Calculated properties

molybdenum(VI) oxide, two-dimensional crystal, -0.8% biaxial strain in its plane | TPSS | electron affinity 6.67 eV